Rb5SiO4(OH) [C2/m], (010) surface / r2SCAN meta-GGA / surface energy 0.3 J/m²
triclinic Mo2AlCuO8 [P-1, no. 2], (011) surface plane / r2SCAN meta-GGA / surface energy 0.3 J/m²
rhombohedral Ni3CoAs8 [R-3, no. 148], (02-21) surface plane, ISPIN = 1 / r2SCAN meta-GGA / surface energy 1.1 J/m²
rhombohedral NbAlCa2O6 [R3, no. 146], (2-1-13) surface plane / r2SCAN meta-GGA / surface energy 1.1 J/m²
triclinic Mg12Sb6ON17 [P1, no. 1], (201) surface plane / r2SCAN meta-GGA (remark: may be polar) / surface energy 1.4 J/m²
MgGeO3 [R3c], (10-14) surface / r2SCAN meta-GGA (remark: may be polar) / surface energy 1.6 J/m²
tetragonal CoFe2 [I4/mmm, no. 139], (110) surface plane / r2SCAN meta-GGA / surface energy 2.7 J/m²
tetragonal Be2BPN4 [I-4, no. 82], (100) surface plane / r2SCAN meta-GGA / surface energy 4.1 J/m²
BaSiTeSe2 [Pnma], (101) surface / r2SCAN meta-GGA / surface energy 0.3 J/m²
tetragonal SnInPd [P42/mmc, no. 131], (201) surface plane / r2SCAN meta-GGA / surface energy 0.8 J/m²
Ag2SiTeO6 [R3], (0001) surface / r2SCAN+rVV10 / surface energy 0.7 J/m²
Zn3In6P8 [I-4m2], (211) surface / r2SCAN+rVV10 / surface energy 0.9 J/m²
δ′-SrSiO3, (011) surface plane / r2SCAN meta-GGA / surface energy 0.9 J/m²
rhombohedral Mo8Sc3N16 [R-3m, no. 166], (10-14) surface plane / r2SCAN meta-GGA / surface energy 2.2 J/m²
orthorhombic Pt6NiCoMn8 [Cmmm, no. 65], (110) surface plane / r2SCAN meta-GGA / surface energy 2.1 J/m²
H-type La2Si2O7 [P-1, no. 2], (100) surface plane / r2SCAN meta-GGA / surface energy 0.8 J/m²
Y2Mo3O12 [C2/c], (010) surface / r2SCAN meta-GGA / surface energy 0.5 J/m²
Sc2TiAl6 [I41/amd], (211) surface / r2SCAN meta-GGA / surface energy 1.6 J/m²
monoclinic TaHfSe4 [P21/m, no. 11], (001) surface plane / r2SCAN+rVV10 / surface energy 0.2 J/m²
rhombohedral Ni5Ge3 [R-3m, no. 166], (10-14) surface plane, ISPIN = 1 / r2SCAN meta-GGA / surface energy 0.6 J/m²
Mg4TeSe3 [P-43m], (211) surface / r2SCAN+rVV10 / surface energy 0.8 J/m²
Co4SnS8 [F-43m], (100) surface, no spin / r2SCAN meta-GGA / surface energy 0.4 J/m²
hexagonal Ta2FeN3 [P63/mmc, no. 194], (0001) surface plane / r2SCAN meta-GGA (remark: perhaps lowered by a distortion) / surface energy 2.3 J/m²
tetragonal AlKTe2 [I-42d, no. 122], (102) surface plane / r2SCAN+rVV10 / surface energy 0.4 J/m²
cubic InNi3N [Pm-3m, no. 221], (211) surface plane, ISPIN = 1 / r2SCAN meta-GGA / surface energy 1.5 J/m²
orthorhombic Ta3HfSi2 [Fmm2, no. 42], (111) surface plane / r2SCAN meta-GGA / surface energy 2.6 J/m²
monoclinic Y2GeSi [P21/m, no. 11], (012) surface plane / r2SCAN meta-GGA / surface energy 1.1 J/m²
tetragonal Zr2ScTe2 [I4/mmm, no. 139], (001) surface plane / r2SCAN+rVV10 / surface energy 0.2 J/m²
tetragonal CuAgI2 [I-42d, no. 122], (103) surface plane / r2SCAN+rVV10 (remark: perhaps lowered by a distortion) / surface energy 0.3 J/m²
cubic Al31ScN32 [P-43m, no. 215], (110) surface plane / r2SCAN meta-GGA / surface energy 2.4 J/m²
orthorhombic CaSrSiO4 [Pnma, no. 62], (010) surface plane / r2SCAN meta-GGA / surface energy 1.1 J/m²
hexagonal Al2IrNb3 [P6/mmm, no. 191], (0001) surface plane / r2SCAN meta-GGA / surface energy 2.4 J/m²